First-principles data

[rev-vdW-DF2] reaction O2* → 2 O* on Ru(0001) precovered with 1.3 hfac per nm², 1.59 nm² cell, hfac: hexafluoroacetylacetonate (remark: this method missed its lab check on clean surfaces' barriers; no saddle was found on the path): energy at the proposed path's maximum minus that of the non-interacting adsorbed products = 4.04 eV